Computed values

According to DFT-r2SCAN, an In atom (bonded to 5 O; to 6 O without the defect; 2.29 Å from the defect) at an O vacancy holding one H (charge +1; as H on metal; the missing O was bonded to 1 In, 1 Ga and 1 Zn; nearest metals Ga at 1.7 Å, Zn at 1.8 Å, In at 2.3 Å, Zn at 3.4 Å and In at 3.5 Å) in amorphous In-Ga-Zn oxide (In:Ga:Zn = 5:1:3) (remark: not checked against measurements; a learned potential made the glass; without the cell's charged background, about 0.2 eV higher per unit of positive charge; with the core hole its sign may differ) has an In 1s XPS binding energy shift (initial-state approximation) referenced to the mean of all In sites in the defect-free film of 0.14 eV and an initial-state chemical shift of the In 1s XPS binding energy from the same atom's defect-free value of 0.59 eV.
According to r²SCAN+rVV10, restructured low-cristobalite SiO2(101) carrying NH2, after uptake of 0.6 HCl nm⁻² (periodic surface cell, 1.63 nm² in area) (remark: the surface is metastable, as it has a lower form) has a mean Bader charge (added Cl held by hydrogen bonds alone) of -0.77 e.
At the BEEF-vdW on rev-vdW-DF2 geometries level, an ordered monolayer of the carboxylic acid C11H5F17O2 (R-COOH → RCOO* + H*, R = 1H,1H,2H,2H-perfluorodecyl, H* on a surface anion) on bare hexagonal La2O3(0001) (3.74 molecules per nm², 2 per cell) (remark: not checked against measurements; includes a rearrangement of the surface) shows an average reaction energy per adsorbate (uncoated surface and gas as reference, negative = favourable) of -2.67 eV.
According to binary-encounter-Bethe (BEB) theory on Hartree-Fock orbitals with an ωB97M-V threshold, gaseous AlCl3(CO) (name: carbonyltrichloroaluminium) (remark: this method missed its lab check) has a peak total electron-impact ionisation cross-section of 13.7 Å².
According to r²SCAN on HSE06 geometries, Al on Mg's site next to Ti on Mg's site in MgO (space group Fm-3m) (charge +1, spin 1, about C2v symmetry, nucleus: O with 1 Al at 1.96 Å, 4 Mg at 2.08 to 2.30 Å and 1 Ti at 2.16 Å, 2.16 Å from the atom with the most spin, mean of 2 alike) (remark: in a test radical the isotropic part was over 25% off the all-electron value) has an isotropic ¹⁷O HFCC of -1.32 MHz and an anisotropic part b of the ¹⁷O hyperfine interaction (A∥ = a_iso + 2b) of 0.98 MHz.
At the DFT-PBEsol level, interphase-boundary diffusion of Th along coincidence-matched Ir(111)/Ta-terminated WC-prototype TaN(0001) (domain-matched at 16:13 surface unit cells, 13.9° twist, TaN carrying strains of 2.7% and 2.7%) (remark: the same calculation in r2SCAN missed its lab check; an idealized interface) shows a relative energy of substitutional Th, referenced to the most stable Th state there of 0.00 eV and a ΔE(Th_Ir–V_Ir) vs. the lowest-energy Th configuration there of 0.19 eV.
According to HSE06-D3(BJ) on r²SCAN+rVV10 geometries, the PtSSe-on-SnS2 bilayer, AbC BcA stacked, with the PtSSe layer ordered Se-Pt-S upward (sites labeled bottom to top, uppercase for anions and lowercase for cations, strained to the same lattice parameter) (remark: not checked against measurements; sensitive to the layer spacing, which this method didn't relax) has a ΔE_stack vs. AbC AbC of -3.67 meV per unit cell.
At the r²SCAN on HSE06 geometries level, silicon substituting for hafnium next to an oxygen vacancy defect (Si_Hf–Vac_O) in ferroelectric orthorhombic hafnium oxide (charge +1, spin 1/2, on the O site with 4 Hf at a mean 2.18 Å, about C1 symmetry, nucleus: O with 4 Hf at 2.12 to 2.23 Å, 2.21 Å from the atom with the most spin) (remark: the electron may be partly the host's own; in a test radical the isotropic part was over 25% off the all-electron value) shows an isotropic ¹⁷O HFCC of -17.1 MHz and an anisotropic part b of the ¹⁷O hyperfine interaction (A∥ = a_iso + 2b) of -4.25 MHz.
At the DFT-HSE06 level, bismuth substituting for silicon (Bi_Si) in sinoite (disilicon dinitride oxide) (charge -2, spin 1/2, about C1 symmetry, nucleus: N with 3 Si at 1.72 to 1.74 Å, 3.18 Å from the atom with the most spin) (remark: this charge is never the stable one) shows a nitrogen-14 hyperfine interaction tensor eigenvalue closest to zero of 12.2 MHz, a ¹⁴N principal hyperfine coupling constant (middle by magnitude) of 12.2 MHz, a principal ¹⁴N hyperfine coupling constant of largest magnitude of 18.4 MHz and a core contribution to A_iso(¹⁴N) of -1.75 MHz.
At the RPBE//rev-vdW-DF2 level, Al(Me-amd)(CH3) on the Al-terminated Ni2Al3(10-11) slab (Me-amd: N,N'-dimethylacetamidinate) (remark: the same calculation in rev-vdW-DF2 missed its lab check) shows a formation energy relative to Al(s), CH4(g), NH3(g) and H2(g) of 4.19 eV.
According to RPBE on rescaled r²SCAN geometries, AuAl2 (purple plague) (space group No. 225) (remark: not checked against measurements) has a bulk ballistic conductance per unit area along [1-10] at 300 K of 0.698 ×10¹⁵ S/m².
At the transition-state theory with Eckart tunneling on PW6B95-D3(BJ)//ωB97X-D3(BJ) level, the gas-phase ligand exchange SiH2I2 + Al(N(CH3)2)3 → SiH2IN(CH3)2 + Al(N(CH3)2)2I (remark: not checked against measurements; overstated, as the saddle lies below the reactants) shows a log10 of the bimolecular rate constant in cm³/(molecule·s) at 100 °C (high-pressure limit) of -14.1, a log10 of the bimolecular rate constant in cm³/(molecule·s) at 200 °C (high-pressure limit) of -14.4, a log10 of the bimolecular rate constant in cm³/(molecule·s) at 300 °C (high-pressure limit) of -14.6 and a log10 of the bimolecular rate constant in cm³/(molecule·s) at 400 °C (high-pressure limit) of -14.8.
According to r²SCAN+rVV10, one Nb adatom on free-standing monolayer 1H-MoS2 with three vacant S columns around one ring (remark: not checked against measurements; leaving the opening costs more) has a penetration barrier through the sheet from the landing site of 2.39 eV.
According to RPBE//r²SCAN+rVV10, the ligand transfer F* + CCl4 → Cl* + CFCl3, which hands Cl to a top Al atom (originally bonded to 4 F and 2 O) on amorphous AlOF (periodic surface cell, 1.39 nm² in area) (remark: r2SCAN+rVV10 missed its lab check on barriers; a higher saddle may lie on the way; includes a rearrangement after desorption; one site of one small amorphous model; the starting site has a lower form) has an overall energy barrier, desorption included (largest energy rise from any state to any later state) of 1.73 eV.
According to PBE0-D3(BJ) on r²SCAN+rVV10 geometries, the reaction Si-N + HCl → Si-Cl + H-N of one molecule with one Si-N bond in a-Hf2Si2O5N2 (for a single 1.75 Å bond selected for its low transition-state energy, attacked Si coordinated by 2 O and 2 N, leaving N by 3 Si at 110° and 120° to that bond) (remark: a learned potential made the glass) has a calculated E_g(Γ) before the molecule arrives of 4.96 eV and a calculated cell bandgap at the Γ point with the molecule adjacent, prior to reaction of 4.98 eV.
At the DFT-r2SCAN level, a Zn atom (bonded to 4 O; 2.78 Å from the defect) at interstitial H (charge -1; as H on metal; nearest metals Zn at 1.7 Å, Zn at 1.8 Å, Zn at 2.8 Å, Zn at 3.0 Å and In at 3.0 Å) in amorphous In-Ga-Zn oxide (In:Ga:Zn = 1:1:2) (remark: not checked against measurements; a learned potential made the glass; usually not the lowest form at this charge; without the cell's charged background, about 0.2 eV higher per unit of positive charge; with the core hole its sign may differ) shows a Zn 1s XPS binding energy shift (initial-state approximation) referenced to the mean of all Zn sites in the defect-free film of -0.19 eV and an initial-state chemical shift of the Zn 1s XPS binding energy from the same atom's defect-free value of -0.18 eV.